Simulation summary

We ran r²SCAN on the Ca–Si complex (Ca_Zr–Si_Zr) in baddeleyite (O2Zr) (charge -2, atom: O with 1 Si at 1.62 Å, 1 Zr at 2.02 Å and 1 Ca at 2.32 Å, 1.6 Å from the defect) and found that its Bader charge of O (ground state) is -1.49 e and its change in the Bader charge of O (from the perfect crystal) is -0.19 e.